DFT results

Within scalar-relativistic MP2, an isolated Fe⁰–Zr⁰ atom pair (lowest electronic state found, head-on collision, by centre-of-mass energy) (remark: not checked against measurements) is found to have a turning-point distance for a collision energy of 100 eV of 0.982 angstrom, a turning-point distance for a collision energy of 300 eV of 0.793 angstrom, a turning-point distance for a collision energy of 1000 eV of 0.590 angstrom and a turning-point distance for a collision energy of 3000 eV of 0.4101 angstrom. an isolated Cu⁰–Pt⁰ atom pair (lowest electronic state found, head-on collision, by centre-of-mass energy) was studied in scalar-relativistic Hartree-Fock (remark: not checked against measurements; lacks spin-orbit coupling, which matters here), where its turning-point distance for a collision energy of 1 eV equals 2.005 angstrom, its turning-point distance for a collision energy of 3 eV equals 1.851 angstrom, its turning-point distance for a collision energy of 10 eV equals 1.618 angstrom, its turning-point distance for a collision energy of 30 eV equals 1.380 angstrom and its turning-point distance for a collision energy of 100 eV equals 1.108 angstrom. an isolated pair of neutral Cl and Tc atoms (lowest electronic state found, head-on collision, by centre-of-mass energy) was studied in scalar-relativistic Hartree-Fock (remark: not checked against measurements), where its turning-point distance for a collision energy of 1 eV equals 1.834 angstrom, its turning-point distance for a collision energy of 3 eV equals 1.749 angstrom, its turning-point distance for a collision energy of 10 eV equals 1.558 angstrom, its turning-point distance for a collision energy of 30 eV equals 1.316 angstrom, its turning-point distance for a collision energy of 100 eV equals 1.033 angstrom and its turning-point distance for a collision energy of 300 eV equals 0.798 angstrom. an isolated pair of neutral Mg and Mn atoms (lowest electronic state found, head-on collision, by centre-of-mass energy) was studied in scalar-relativistic PBE0 (remark: not checked against measurements), where its turning-point distance for a collision energy of 1 eV equals 2.334 angstrom, its turning-point distance for a collision energy of 3 eV equals 1.898 angstrom, its turning-point distance for a collision energy of 10 eV equals 1.478 angstrom, its turning-point distance for a collision energy of 30 eV equals 1.170 angstrom, its turning-point distance for a collision energy of 100 eV equals 0.891 angstrom and its turning-point distance for a collision energy of 300 eV equals 0.637 angstrom.